{"formula": "NbS4Se4W3", "sg": "P-6m2, no. 187", "xc": "PBE+D3(BJ)", "density [g/cm³]": 7.980, "mean distance to the nearest neighbour [Å]": 2.487, "lattice constant a [Å]": 3.244, "lattice constant c [Å]": 24.86, "mean distance from the Nb site to its 6 nearest neighbours [Å]": 2.563}
{"formula": "zinc-blende GaSb", "sg": "F-43m", "xc": "GGA-PBE", "density [g/cm³]": 5.297, "mean distance to the nearest neighbour [Å]": 2.691, "lattice constant a [Å]": 6.215, "mean distance from the Ga site to its 4 nearest neighbours [Å]": 2.691, "measured": "density 5.62 g/cm³ (298 K), a = 6.096 Å (zincblende, 298 K)"}
{"formula": "magnesium mercury oxide Mg2HgO3", "sg": "P-3m1, no. 164", "xc": "GGA-PBEsol", "density [g/cm³]": 7.515, "mean distance to the nearest neighbour [Å]": 2.166, "lattice constant a [Å]": 3.096, "lattice constant c [Å]": 7.914, "mean distance from the Hg site to its 6 nearest neighbours [Å]": 2.429}
{"formula": "lanthanum cobalt silicide LaCo2Si", "sg": "R-3m, no. 166", "xc": "GGA-PBEsol", "density [g/cm³]": 7.011, "mean distance to the nearest neighbour [Å]": 2.456, "lattice constant a [Å]": 3.985, "lattice constant c [Å]": 14.72, "mean distance from the Co site to its 6 nearest neighbours [Å]": 2.376}
{"formula": "cubic barium difluoride", "case": "(110) biaxial strain, ε = -2%", "xc": "GGA-PBE", "density [g/cm³]": 4.802, "mean distance to the nearest neighbour [Å]": 2.681, "shortest distance from F to its first shell of neighbours [Å]": 2.681, "longest distance from F to its first shell of neighbours [Å]": 2.722, "strain normal to the (110) plane [%]": 1.820, "measured": "BaF2 (Fm-3m): density 4.89 g/cm³ (undoped)"}
{"formula": "SrHfB4C4", "sg": "P4/m", "xc": "GGA-PBEsol", "density [g/cm³]": 6.030, "mean distance to the nearest neighbour [Å]": 1.745, "lattice constant a [Å]": 5.342, "lattice constant c [Å]": 3.449, "mean distance from the Hf site to its 16 nearest neighbours [Å]": 2.642}
{"formula": "CaTi4O8", "sg": "R-3m", "xc": "GGA-PBE", "density [g/cm³]": 3.462, "mean distance to the nearest neighbour [Å]": 2.035, "lattice constant a [Å]": 5.926, "lattice constant c [Å]": 17.01, "mean distance from the O site to its 3 nearest neighbours [Å]": 2.017}
{"formula": "gallium yttrium arsenide GaYAs2", "sg": "P3m1, no. 156", "xc": "GGA-PBE", "density [g/cm³]": 4.396, "mean distance to the nearest neighbour [Å]": 2.580, "lattice constant a [Å]": 4.291, "lattice constant c [Å]": 7.307, "mean distance from the As site to its 4 nearest neighbours [Å]": 2.670}
{"formula": "Sn3C5", "sg": "P-43m", "xc": "GGA-PBEsol", "density [g/cm³]": 6.772, "mean distance to the nearest neighbour [Å]": 1.842, "lattice constant a [Å]": 4.673, "mean distance from the Sn site to its 4 nearest neighbours [Å]": 2.183}
{"formula": "LiCrAsCl", "sg": "P3m1", "xc": "GGA-PBE", "density [g/cm³]": 3.889, "mean distance to the nearest neighbour [Å]": 2.568, "lattice constant a [Å]": 3.596, "lattice constant c [Å]": 6.455, "mean distance from the Cl site to its 6 nearest neighbours [Å]": 2.687}
{"formula": "manganese molybdenum hydride MnMoH", "sg": "P3m1, no. 156", "xc": "GGA-PBEsol", "density [g/cm³]": 9.077, "mean distance to the nearest neighbour [Å]": 1.906, "lattice constant a [Å]": 2.716, "lattice constant c [Å]": 4.350, "mean distance from the Mn site to its first shell of neighbours [Å]": 1.802}
{"formula": "SSeTe2Zn4", "sg": "P3m1, no. 156", "xc": "r²SCAN", "density [g/cm³]": 5.259, "mean distance to the nearest neighbour [Å]": 2.480, "lattice constant a [Å]": 4.117, "lattice constant c [Å]": 27.01, "mean distance from the Zn site to its 4 nearest neighbours [Å]": 2.528}